Relaxed structures from a DFT study of Na on Mg's site next to a vacancy of Mg in MgO (Fm-3m)

They can include metastable forms, forms that only their symmetry keeps from distorting, and reference structures, such as a clean host or a free molecule. Many lattices were held, and may come from another functional. Learned potentials proposed many of the starting structures, and made any amorphous part.

A supercell with the defect (78 Mg, 1 Na and 80 O atoms, charge -1, net moment 2 μB), relaxed in HSE06:
159
Lattice="4.2038 8.4076 -8.4076 8.4076 8.4076 4.2038 8.4076 -8.4076 4.2038" pbc="T T T"
O 8.406 4.213 -6.304
Mg 4.212 6.312 -6.313
O 6.305 6.293 -6.286
Mg 6.303 8.391 -6.276
O 8.416 8.406 -6.29
O 8.412 2.107 -4.201
Mg 10.509 2.092 -4.204
O 12.6 2.101 -4.196
Mg 4.191 4.185 -4.205
O 6.317 4.212 -4.196
Mg 8.409 4.212 -4.204
O 10.513 4.213 -4.199
O 4.213 6.316 -4.195
Mg 6.307 6.298 -4.199
O 8.417 6.311 -4.193
Mg 10.51 6.301 -4.221
O 6.312 8.406 -4.188
Mg 8.404 8.411 -4.214
O 10.516 8.395 -4.239
O 8.403 10.508 -4.21
Mg 10.514 10.529 -4.232
O 10.511 12.622 -4.215
Mg 10.513 8.447 -2.223
O 10.512 10.499 -2.214
Mg 6.333 -0.006 -2.099
O 8.418 0 -2.102
Mg 10.522 -0.002 -2.119
O 12.6 0.001 -2.082
Mg 4.241 2.057 -2.112
O 6.34 2.115 -2.09
Mg 8.415 2.104 -2.099
O 10.508 2.102 -2.104
Mg 12.606 2.09 -2.098
O 14.709 2.117 -2.072
O 4.185 4.194 -2.104
Mg 6.312 4.201 -2.103
O 8.42 4.212 -2.099
Mg 10.513 4.197 -2.099
O 12.612 4.205 -2.104
Mg 14.712 4.198 -2.092
O 6.307 6.305 -2.097
Mg 8.415 6.313 -2.083
O 10.514 6.338 -2.079
Mg 12.607 6.31 -2.086
O 14.709 6.297 -2.11
O 8.429 8.409 -2.088
O 12.597 8.407 -2.092
Mg 14.715 8.411 -2.094
Mg 8.423 10.511 -2.079
Mg 12.6 10.512 -2.081
O 14.722 10.507 -2.105
Mg 16.809 10.518 -2.102
Mg 10.514 12.598 -2.089
O 12.608 12.611 -2.099
Mg 14.711 12.621 -2.106
O 2.101 2.166 -1.943
Mg 4.135 0.003 -0.062
O 10.511 8.248 -0.061
O 10.51 -4.091 0.01
Mg 6.295 -2.095 -0.015
O 8.401 -2.091 0.001
Mg 10.512 -2.075 -0.022
O 6.314 0.001 0.004
Mg 8.406 0.001 -0.003
O 10.507 0.005 0
Mg 12.613 0.001 0.001
O 4.209 2.099 0.006
Mg 6.304 2.092 0
O 8.411 2.099 0.001
Mg 10.51 2.096 -0.003
O 12.611 2.098 0.002
Mg 14.718 2.105 0.01
Mg 4.197 4.185 -0.008
O 6.299 4.201 -0.006
Mg 8.403 4.199 0.011
O 10.513 4.173 -0.016
Mg 12.619 4.199 0.014
O 14.718 4.204 0.003
Mg 16.822 4.2 0.003
Mg 6.303 6.3 0.01
O 8.4 6.297 0.002
O 12.622 6.296 0
Mg 14.716 6.3 0.013
O 16.817 6.297 -0.003
Mg 18.93 6.311 -0.01
Mg 8.371 8.417 0.047
Mg 12.65 8.416 0.045
O 14.747 8.393 -0.013
Mg 16.822 8.401 0
O 18.907 8.408 0
Na 10.51 10.496 0.015
O 12.718 10.499 0.01
Mg 14.736 10.512 0.001
O 2.099 0.004 0.144
Mg 2.098 2.025 0.075
Mg 10.51 6.229 0.076
Mg 6.297 -4.204 2.092
O 8.423 -4.211 2.101
Mg 10.508 -4.082 2.061
Mg 4.191 -2.093 2.089
O 6.306 -2.108 2.097
Mg 8.395 -2.089 2.091
O 10.506 -2.064 2.114
Mg 12.621 -2.09 2.099
Mg 6.292 -0.002 2.081
O 8.407 0.002 2.1
Mg 10.509 0.01 2.101
O 12.608 0.002 2.102
Mg 14.714 0.004 2.109
Mg 4.206 2.093 2.102
O 6.304 2.103 2.096
Mg 8.405 2.102 2.1
O 10.511 2.091 2.102
Mg 12.615 2.102 2.103
O 14.709 2.098 2.095
Mg 6.313 4.216 2.097
O 8.396 4.184 2.097
Mg 10.509 4.172 2.118
O 12.622 4.184 2.101
Mg 14.707 4.21 2.109
O 16.82 4.199 2.105
O 10.51 6.16 2.097
O 6.292 6.299 2.096
O 14.726 6.299 2.101
Mg 16.822 6.299 2.103
O 18.92 6.314 2.088
Mg 8.473 6.363 2.098
Mg 12.547 6.363 2.098
O 8.298 8.427 2.082
O 12.721 8.426 2.081
Mg 10.507 6.368 4.141
Mg 8.471 8.409 4.144
Mg 8.411 -4.219 4.197
O 10.506 -4.227 4.17
O 8.407 -2.103 4.204
Mg 10.505 -2.091 4.21
O 12.598 -2.112 4.198
Mg 8.414 0.007 4.191
O 10.505 0 4.211
Mg 12.605 -0.002 4.203
O 14.679 -0.014 4.19
O 8.418 2.096 4.194
Mg 10.507 2.105 4.214
O 12.605 2.1 4.203
Mg 14.69 2.106 4.203
O 16.709 2.092 4.216
Mg 8.415 4.212 4.196
O 10.508 4.189 4.219
Mg 12.598 4.219 4.195
O 14.702 4.215 4.206
Mg 16.827 4.185 4.203
O 8.411 6.311 4.197
O 12.606 6.314 4.197
O 12.604 -4.208 6.299
Mg 12.61 -2.111 6.306
O 12.604 -0.005 6.301
Mg 14.686 -0.005 6.307
O 14.68 2.118 6.317
Mg 16.777 2.058 6.296
